Simulation summary

crystal; space group; case; theory; remark; result
CaMgSi; Pnma, orthorhombic; neutral Mg_Si, relative to the pure elements, supercell of 24 atoms; SevenNet-l3i5 (machine-learned potential); -; defect formation enthalpy ΔH_f 1.8 eV
Sn3S4Se2; Cm, monoclinic; freestanding sheet, layer count 2; HSE06@PBE; doubtful; conduction band minimum below the vacuum level 4.9 eV
MnCrGe2; Fm-3m; (110) surface, 8.2 Å film; MACE-MPA-0 (machine-learned potential); -; surface formation energy 0.6 J m⁻²
AlF3; Pm-3m; -; DFT-PBE; doubtful; hole conductivity effective mass (directional harmonic mean) 2.304 m_e
InAl2N3; Cmc21, orthorhombic; neutral V_N (next to 3 Al and 1 In), relative to the pure elements, supercell of 24 atoms; DFT-r2SCAN; -; defect formation enthalpy ΔH_f 5.0 eV
Ge5Si2; P-1, triclinic; neutral O_i, cell size N_atoms = 28; DFT-PBEsol; -; greatest distance moved by any host atom 0.445 Å
Ba2Mn2OSe2F2; I4/mmm, tetragonal; (100) slab, d_slab = 4.2 Å; AM05; -; calculated band gap 0.5 eV
Mg4Sn2SiGeN8; P1, triclinic; -; PET-OMat-S (machine-learned potential); -; formation energy from the elements -0.6 eV atom⁻¹
HfSnS4; P2/m; Nb substituting for Hf, under +1.5% of biaxial strain in the (100) plane ({0001} on the underlying hexagonal axes), 1 in 4; optB88-vdW; -; calculated ε(lowest unoccupied) − ε(highest occupied) 0.000 eV
MoReS4; Cm, monoclinic; freestanding sheet, thickness 1 layer; rev-vdW-DF2; -; E_vac − E_F 4.7 eV
Al2O3; R-3, rhombohedral; Si_Al (site 2 of 3), 1-in-16 replacement; DFT-PBE; -; substitution energy E_sub 5.1 eV
CsRbZrCl6; F-43m, cubic; neutral Li_i, relative to the pure elements, supercell of 36 atoms; PET-OMat-S (machine-learned potential); -; defect formation enthalpy ΔH_f -1.0 eV
V2AlC MAX phase; -; (10-10) slab, d_slab = 7.6 Å; DFT-PBE; -; "⟨d_NN⟩ 2.163 Å; geometric slab thickness excluding atomic radii 6.803 Å; minimum nearest-neighbour distance 1.967 Å"
TaNb3V2C6; C2/m; neutral C interstitial, 36-atom cell, from the pure elements; DFT-PBEsol; -; defect formation enthalpy ΔH_f 3.2 eV
SrCaTi2O6; I-42m, tetragonal; -; DFT-PBEsol; -; mean atomic volume 11 Å³/atom
NiCu2Al; P3m1, trigonal; (11-20) slab, d_slab = 4.0 Å; DFT-PBE; -; surface formation energy 1.6 J m⁻²
L12 Mg3Sn; -; neutral Mg_Sn, cell size N_atoms = 32; DFT (LDA); doubtful; near-Fermi-level density of states (DOS, window half-width ≈ 0.4 eV) 0.419 states/eV per atom
In4Ga4As7P; Pm, monoclinic; -; DFT-r2SCAN; -; "mean As–neighbor distance (4 nearest neighbors) 2.552 Å; mean P–neighbor distance (4 nearest neighbors) 2.461 Å"
Tc; Fm-3m, cubic; -; rSCAN; -; "near-Fermi-level density of states (DOS, window half-width ≈ 0.4 eV) 1.026 states/eV per atom; orientationally averaged unscreened plasma frequency 10.70 eV; orientation-averaged ρλ product 3.485 10⁻¹⁶ Ω m²"
PbCdS2; Pmn21; (100) surface, 7.7 Å film; DFT-HSE06; -; conduction band minimum below the vacuum level 3.3 eV
HfZn2Ge; P4/mmm, tetragonal; neutral C_i, relative to the pure elements, supercell of 32 atoms; MACE-MPA-0 (machine-learned potential); -; defect formation enthalpy ΔH_f 0.8 eV
NbWSe2Te2; P-6m2, hexagonal; neutral V_W, relative to the pure elements, supercell of 24 atoms; DFT (LDA); doubtful: it includes the strain energy of another functional's geometry; defect formation enthalpy ΔH_f 2.5 eV
Si4GeC3; P3m1, trigonal; -; DFT (LDA); -; "volumetric mass density 3.614 g/cc; ⟨d_NN⟩ 1.933 Å; lattice parameter a 3.007 Å; unit cell dimension c 12.96 Å; mean C–neighbor distance (4 nearest neighbors) 1.858 Å; mean Ge–neighbor distance (4 nearest neighbors) 2.875 Å"
CeNi2B2C; I4/mmm, tetragonal; (100) slab, d_slab = 5.4 Å; DFT-PBEsol; -; "spin polarization P close to the Fermi level 49.13 %; largest local spin magnetic moment μ_spin 0.670 Bohr magnetons"